Compound	Symmetry	Theory	Result
Sn₄C₃Ge	P3m1, #156	DFT (LDA)	DOS within ~0.2 eV of EF 0.223 states/eV per atom
GaAlP₂	P3m1, #156	DFT-PBEsol	mean atomic volume 20 Å^3/atom